GaLi2 in Cmcm by r²SCAN -> density of states within about 0.2 eV of the Fermi level 0.213 states/eV per atom